Computed values

## Al<sub>3</sub>BN<sub>2</sub>As<sub>2</sub> (Cm, monoclinic)
PET-OMat-S (machine-learned potential) results
V/N: 14.3 Å³/atom

## vanadium arsenide (I4<sub>1</sub>md, tetragonal)
r²SCAN results
V/N: 14.9 Å³/atom